{"compound": "aqueous HSO4⁻", "system": "singlet, protonated at sulfuryl O; ligand, in any protonation state: sulfate", "method": "ωB97M-V/SMD//B3LYP-D4 with no outer waters", "most negative IAO atomic charge among the donor atoms [e]": -1.05, "net atomic charge of the most positive H from IAO population analysis [e]": 0.426}
{"compound": "gas-phase dissociation nPr⁺ (rearranged) → C2H4 + CH3⁺", "system": "parent molecule: propyl radical", "method": "ωB97M-V//ωB97X-D3(BJ)", "remark": "not checked against measurements", "dissociation energy at 0 K [eV]": 3.67}
{"compound": "monoclinic hafnium oxide", "system": "substitutional niobium impurity at the hafnium site, charge -1, spin 1, about C1 symmetry, nucleus: O with 3 Hf at 2.12 to 2.23 Å and 1 Nb at 2.22 Å, 2.22 Å from the atom with the most spin", "method": "r2SCAN on HSE06 geometries", "¹⁷O quadrupole coupling constant [MHz]": -0.94, "∫(ρ↑ − ρ↓) dV over the atom's Voronoi cell [electrons]": 0.059}
{"compound": "amorphous Si3N4 surface with 4.3 NH2 nm⁻² and 4.3 NH nm⁻²", "system": "reaction Mo(CO)6 → Mo(CO)5* + CO at a full inhibitor layer of butyltrihydroxysilane (bound by Si(nBu)(OH)3 + NH2* → SiC4H11O3* + NH3; 3.4 per nm²), less one molecule per cell,, 1.16 nm² periodic slab, gas held at 10 Pa", "method": "transition-state theory on HSE06-D3(BJ)//r2SCAN+rVV10", "remark": "not checked against measurements; from a constrained structure, not a true saddle; its edge-sharing tetrahedra may be unusually reactive; one patch of a glass that a learned potential made; the reference layer relaxed to a lower form; the slab has a lower form; with estimated vibrations", "log₁₀ of the net reaction rate per surface site (s⁻¹) at 150 °C, side reactions ignored": -10.8, "log₁₀ of the net reaction rate per surface site (s⁻¹) at 250 °C, side reactions ignored": -8.8, "log₁₀ of the net reaction rate per surface site (s⁻¹) at 350 °C, side reactions ignored": -7.4}
{"compound": "(111) surface of cubic bixbyite In2O3, initially clean, following adsorption of 3.4 HCl nm⁻²", "system": "1.78 nm² supercell", "method": "rev-vdW-DF2//r2SCAN+rVV10", "vacuum level offset between the modified and unmodified surfaces (modified minus unmodified), referenced to the bulk-like region of the slab [eV]": 0.46}
{"compound": "asymmetric 52.2° grain boundary (3 -4 0)/(2 -11 10) (Σ75) in CsCl-type RhAl", "method": "r2SCAN + Landauer transport", "remark": "this method missed its lab check on pure metals' clean boundaries", "Sharvin-corrected specific resistance [fΩ m²]": 5.48, "mean probability of electron backscattering into the (3 -4 0) grain for incidence from that grain [%]": 69.6, "mean probability of electron backscattering into the (2 -11 10) grain for incidence from that grain [%]": 69.5, "ballistic Landauer conductance per unit area [×10¹⁵ S/m²]": 0.1271}
{"compound": "gaseous Al(thf)Cl3", "system": "from the crystal with space group P21, hypothetical packing copied from the Ga analogue", "method": "rev-vdW-DF2", "permanent electric dipole moment (μ) [D]": 7.75, "harmonic frequency of the softest vibrational mode [1/cm]": 29, "average Al–Cl bond length [angstrom]": 2.122, "average Al–O bond length [angstrom]": 1.893}
{"compound": "aqueous reaction CH3C(O)OOH + H8OSi4 (SMILES O[SiH]1[SiH2][SiH2][SiH2]1) → CH3COOH + H8O2Si4 (SMILES O[SiH]1O[SiH2][SiH2][SiH2]1)", "system": "1 M in pure H2O, no dissociation, no explicit solvent waters", "method": "r2SCAN-D4/SMD//B3LYP-D4", "remark": "checked against only a few measurements", "ΔG at 25 °C [kJ mol⁻¹]": -531.1}
{"compound": "the reaction Co(acac)3(g) + 3/2 SiH3Cl(g) → CoSi(s) + 9/4 CH3CHCHC(CH3)O(g) + 1/2 SiHCl3(g) + 15/4 CO(g) + 7/2 H2(g)", "system": "acac: acetylacetonate", "method": "ωB97M-V with measured sublimation enthalpies and rev-vdW-DF2's formation energy of the solid", "remark": "this method missed its lab check", "ΔrH(298 K) [eV]": 2.74}
{"compound": "a-InGaZnO4 at a low density of 4.75 g/cm³", "system": "O atom (bonded to 2 In and 1 Zn at 1.94 to 2.11 Å), defect-free, melt-quenched sample 6", "method": "r2SCAN", "remark": "such values missed their lab check; a learned potential made the glass", "C_Q (e²qQ/h) of ¹⁷O [MHz]": 5.61, "asymmetry parameter η of the electric field gradient tensor": 0.49}
{"compound": "a free-standing (11-20) film of 8 cation layers cut from wurtzite (P63mc) GaN", "system": "bare", "method": "r2SCAN+rVV10", "remark": "not checked against measurements", "diagonal component of the surface stress tensor along the 5.19 Å cell edge (tension positive) [N/m]": -0.81, "surface stress f⊥ (perpendicular to the 5.19 Å cell edge, positive for tension) [N/m]": -0.72, "absolute in-plane shear surface stress parallel to the 5.19 Å cell edge [N/m]": 0.00}
{"compound": "reaction GeH3(NiPr2)⁺(g) → GeH2(NiPr2)(g) + H⁺(g)", "method": "ωB97M-V//ωB97X-D3(BJ)", "remark": "not checked against measurements", "dissociation energy at 0 K [eV]": 9.42}
{"compound": "bare Si(100), with buckled dimers (p(2×2))", "system": "F atom (in F3Si; bonded to Si; one of 3 alike) of reacted SiF4 (split into F3Si (on Si) and F (on Si)), coverage 0.85 per nm²", "method": "HSE06 ΔSCF on r2SCAN+rVV10 geometries", "remark": "not checked against measurements; other products may be lower", "F 1s CLS vs. Si-bonded F in gas-phase SiF4 [eV]": -2.85}
{"compound": "gas-phase dissociative ionization e⁻ + GeCl3(acac) → GeCl2(acac) + Cl⁺ + 2 e⁻", "system": "acac: acetylacetonato", "method": "r2SCAN-D4//ωB97X-D3(BJ)", "remark": "not checked against measurements", "thermochemical threshold at 0 K [eV]": 16.38}
{"compound": "non-crystalline In-Ga oxide of metal composition In:Ga = 1:1", "system": "Ga atom (neighbours O at 1.84, 1.95, 1.97, 1.98 and 2.02 Å; nearest metal Ga at 2.82 Å; 2.48 Å from the defect) at an O vacancy (charge +2; the missing O was bonded to 1 In and 3 Ga; nearest metals In at 2.0 Å, Ga at 2.3 Å, Ga at 2.5 Å, Ga at 2.6 Å and Ga at 2.9 Å)", "method": "HSE06 on r2SCAN geometries", "remark": "such values missed their lab check; a learned potential made the glass", "⁷¹Ga quadrupolar coupling constant C_Q [MHz]": 26.2, "asymmetry parameter η of the electric field gradient tensor": 0.69}
{"compound": "bare W(110) versus amorphous Si3N4 with 4.3 NH2 and 4.3 NH per nm²", "system": "initial uptake of dicarbonyl(methylcyclopentadienyl)(nitrosyl)molybdenum after the inhibitor acetylacetone (enol) (100 Pa; a full layer wherever it stays), precursor at 10 Pa", "method": "transition-state theory on optB88-vdW//r2SCAN+rVV10 (no better than guessing on published processes)", "remark": "r2SCAN+rVV10 missed its lab check on sticking probabilities; first steps on ideal surfaces, not a film's selectivity; one patch of a glass that a learned potential made; the slab has a lower form; this approach missed its lab check on selectivity; uptake on W(110) is rough", "log10 of the ratio of the uptake rate on W(110) to that on Si3N4 at 150 °C": 3.7, "log10 of the ratio of the uptake rate on W(110) to that on Si3N4 at 250 °C": 2.4, "log10 of the ratio of the uptake rate on W(110) to that on Si3N4 at 350 °C": 1.3}
{"compound": "amorphous In-Ga-Zn-O (In:Ga:Zn = 1:2:1)", "system": "O atom (bonded to 1 In, 1 Ga and 1 Zn; 2.65 Å from the defect) at interstitial H (charge -1; as H on metal; nearest metals Ga at 1.7 Å, In at 2.1 Å, In at 2.4 Å, Zn at 2.8 Å and In at 3.0 Å)", "method": "LAK on r2SCAN geometries", "remark": "such values missed their lab check; a learned potential made the glass; usually not the lowest form at this charge; includes a lasting rearrangement of the glass", "C_Q (e²qQ/h) of ¹⁷O [MHz]": 4.31}
{"compound": "polar orthorhombic (Pca21) Hf0.5Zr0.5O2 with Ga on 6.25% of the cation sites and F on 3.12% of the anion sites", "system": "stress-free, one quasi-random Hf15Zr15Ga2O62F2 cell", "method": "r2SCAN+rVV10", "remark": "not checked against measurements", "ε∞ (mean)": 4.79}
{"compound": "HZO", "space_group": "Pc, monoclinic", "system": "tantalum interstitial migration, an ordered alloy, path: the lowest for long-range travel along one line, charge +2", "method": "HSE06", "remark": "a rival form or path lies close; not checked against measurements", "ΔVm (> 0 if the migration barrier rises under compression) [Å³]": 5.1}
{"compound": "YNiC2", "space_group": "Amm2, orthorhombic", "system": "r2SCAN-relaxed structure, a < b < c", "method": "HSE06 + Boltzmann transport with a constant mean free path", "remark": "the same calculation in r2SCAN missed its lab check; the lattice has imaginary phonons at 295 K in one or more functionals; so anisotropic that a polycrystal's value can lie far from the mean", "Hall carrier concentration nH at 295 K (from the magnitude of the mean RH) [×10²² cm⁻³]": 0.663, "μH(295 K) per nm of mean free path [cm² V⁻¹ s⁻¹]": 4.33}
{"compound": "free pair of neutral lanthanum and tungsten atoms", "system": "pair energy minus the sum of the isolated-atom energies, lowest state found", "method": "scalar-relativistic Hartree-Fock", "remark": "not checked against measurements; lacks spin-orbit coupling, which matters here", "interatomic potential at 1.1 Å [eV]": 205.9, "interatomic potential at 1.2 Å [eV]": 133.3, "interatomic potential at 1.3 Å [eV]": 87.12, "interatomic potential at 1.4 Å [eV]": 56.46, "interatomic potential at 1.5 Å [eV]": 36.59, "interatomic potential at 1.6 Å [eV]": 23.72}
{"compound": "a-SiCN:H with 39 at.% H (modeled as Si36N22C28H54)", "system": "one HCl molecule, lowest-energy site in one cell, centered 2.69 Å from the nearest atom of the pristine glass, shortest H–H contact 1.48 Å", "method": "r2SCAN+rVV10", "remark": "not checked against measurements; the glass is a bond-switching model; for the intact gas, which may also react with the glass", "energy of solution from the gas phase (negative if energetically favourable) [eV]": -0.48, "change in zero-point energy on dissolution [eV]": 0.04}
{"compound": "interstitial H near the interface of Si0.75Ge0.25 on Si(001) with the Si0.75Ge0.25 coherently strained", "system": "4.1 Å into Si from interface 1, 2 Si bonds at q = +1, 1 Si bonds at q = -1", "method": "r2SCAN", "remark": "one site in one model; shallow levels aren't counted; its depth differs with its charge", "equilibrium charge state with EF = E_VBM of Si0.75Ge0.25 [e]": 1, "q (EF at Si0.75Ge0.25 CBM) [e]": -1}
{"compound": "amorphous In-Ga oxide (In:Ga = 2:1)", "system": "In atom (bonded to 5 O; 2.66 Å from the defect) at an O vacancy holding one H (charge +1; as H on metal; the missing O was bonded to 1 In and 2 Ga; nearest metals Ga at 2.1 Å, Ga at 2.5 Å, In at 3.1 Å, Ga at 3.2 Å and Ga at 3.6 Å)", "method": "LAK on r2SCAN geometries", "remark": "such values missed their lab check, which had only other elements; a learned potential made the glass", "C_Q (e²qQ/h) of ¹¹⁵In [MHz]": 187}
{"compound": "bare (110) face of tungsten", "system": "HfI4 adsorbed on a full inhibitor layer of ethanol (bound by EtOH → C2H5O* + ½ H2; 6.7 per nm²), less one molecule per cell,, 1.48 nm² periodic slab, gas held at 10 Pa", "method": "transition-state theory on rev-vdW-DF2//r2SCAN+rVV10", "remark": "not checked against measurements; the reference layer relaxed to a lower form; with estimated vibrations", "log10 of the equilibrium site occupancy (fraction of sites) by the intact molecule at 250 °C, neglecting reactions": -10.6}
{"compound": "Zr(NEtMe)4 adsorbed on bare NiSi(010), in the setting Pnma, whose b is the shortest axis", "system": "coverage 0.44 per nm², intact", "method": "vdW-DF2", "remark": "not checked against measurements; partly dissociated, with a bond stretched by over 18%; the thin slab distorts; the surface is metastable, as it has a lower form", "electronic adsorption energy ΔE_ads, exothermic negative [eV]": -1.71}
{"compound": "an adlayer of CN on Al-terminated RuAl(100)", "system": "1.07 nm² cell", "method": "rev-vdW-DF2", "WF at 0.9 per nm² [eV]": 3.84, "Δq_Bader per adsorbate (mean, negative for electron gain) at 0.9 nm⁻² [e]": -1.07, "WF at 3.7 per nm² [eV]": 4.91, "Δq_Bader per adsorbate (mean, negative for electron gain) at 3.7 nm⁻² [e]": -1.03, "WF at 5.6 per nm² [eV]": 5.39, "Δq_Bader per adsorbate (mean, negative for electron gain) at 5.6 nm⁻² [e]": -1.00}
{"compound": "gas-phase dissociative ionization e⁻ + ZnEt(iPr) → ZnEt⁺ + iPr + 2 e⁻", "method": "r2SCAN-D4//ωB97X-D3(BJ)", "remark": "not checked against measurements", "thermochemical threshold at 0 K [eV]": 9.42}
{"compound": "reaction AsH2(CF3)(g) + e⁻ → AsH(CF3)⁻(g) + H(g)", "method": "ωB97M-V//ωB97X-D3(BJ)", "remark": "not checked against measurements", "thermochemical threshold at 0 K [eV]": 1.18}
{"compound": "electron-induced cleavage of a free InH3(C2H4) molecule into neutral InH3, the C2H4⁺ fragment ion and 2 outgoing electrons", "method": "B2GP-PLYP-D3(BJ)//ωB97X-D3(BJ)", "remark": "not checked against measurements", "thermochemical threshold at 0 K [eV]": 10.63}
{"compound": "wurtzite AlN", "space_group": "P63mc", "system": "interstitial Zn", "method": "HSE06", "remark": "a lower state may be missing; a charge may not be stable; this method missed its lab check", "lowest stable net charge [e]": -1}
{"compound": "gaseous In(O2CH)", "system": "name: (formato)indium", "method": "ωB97M-V//ωB97X-D3(BJ)", "In-centred 5p character of the orbital holding the additional electron in the structurally relaxed anion [%]": 98, "excess-electron orbital RMS radius (optimised anion) [angstrom]": 2.7}